{"compound": "Fe3CoBe2", "space_group": "Fmm2", "method": "r2SCAN", "volume per atom [Å³ per atom]": 10.0}
{"compound": "TaAuZn", "space_group": "F-43m", "method": "r2SCAN", "E_f [eV atom⁻¹]": 0.10}